DFT results

[r2SCAN+rVV10] Ta2O2N [P-3m1, no. 164]: formation energy = -2.03 eV per atom
[DFT (r2SCAN)] ordered CsBr0.5Cl0.5 [R-3m, no. 166]: calculated least direct gap = 5.06 eV
[DFT-PBE] CrNiCsCl6 [F-43m, no. 216]: density = 3.31 g/cm³, energy above competing phases = 223 meV/atom, cohesive energy = 3.04 eV/atom
[DFT (r2SCAN)] PrB2C2 [P4/mbm]: formation energy = -0.48 eV per atom
[DFT (r2SCAN)] Na5B3O6(C2O4) [P-1]: magnetic moment = 0.00 μB per atom
[DFT (r2SCAN)] Pb [Fm-3m]: formation energy = 0.00 eV per atom
[r2SCAN+rVV10] AgTlS2 [Pna21, no. 33]: volume = 25.3 Å³ per atom
[DFT-PBE] Ta2VO6 [P42/mnm]: magnetic moment = 0.00 μB per atom
[DFT (r2SCAN)] VDyLi2O4 [Cmmm, no. 65] (remark: 4f moments left out): magnetic moment = 0.00 μB per atom
[DFT (r2SCAN)] V3Fe2CoO8 [R-3m, no. 166]: largest atomic moment = 3.52 μB, magnetisation = 0.32 T, size of the spin polarisation at Fermi level = 100 %, lead of parallel spins over the best other order = -205 meV per magnetic atom
[DFT (r2SCAN)] MnZrSi [Pnma, no. 62]: bulk modulus = 128 GPa
[PBE linear response, mean field] MnSrSi [P4/nmm, no. 129], transition: Néel: mean-field Néel temperature by linear response = 672 K
[r2SCAN+rVV10] NaFeCl4 [Cmcm]: magnetic moment = 0.00 μB per atom
[DFT-PBE] Fe3TaHf2Sb3 [Imm2, no. 44]: density = 10.61 g/cm³, energy above competing phases = 11 meV/atom, cohesive energy = 5.20 eV/atom, states at Fermi level = 0.93 per eV per atom
[r2SCAN+U] SnMnO4 [P2/c, no. 13]: formation energy = -1.86 eV per atom
[DFT (r2SCAN)] IrIn6O12 [R-3, no. 148]: largest atomic moment = 1.14 μB, magnetisation = 0.00 T, lead of parallel spins over the best other order = -4 meV per magnetic atom
[r2SCAN+rVV10] K4Li3As7Te7O42 [P312]: volume = 12.9 Å³ per atom
[PBEsol+DMFT at 600 K] CaCrO3 [Pnma], double counting: following, kelvin: 600: magnetic ions' share of the states at the poorer edge of the gap by DMFT, taken as 0 if there is no gap or a wide band sets it = 0.0 %
[r2SCAN+U] TiCaNa2O4 [P21/m, no. 11]: magnetic moment = 0.00 μB per atom
[r2SCAN+U] MnB2O4 [C2/c, no. 15]: shear modulus = 59.8 GPa, Young's modulus = 159 GPa
[DFT (r2SCAN)] TlCa5Si2 [I4/mcm, no. 140]: density = 3.32 g/cm³, cohesive energy = 3.27 eV/atom
[hybrid DFT (HSE06)] TaMnSr2O6 [I4/m, no. 87]: calculated least direct gap = 2.85 eV
[DFT-PBE] CdSb2O6 [P-31m, no. 162]: formation energy = -1.32 eV per atom
[r2SCAN+rVV10] TiSe2O6 [P-3, no. 147]: bulk modulus = 30 GPa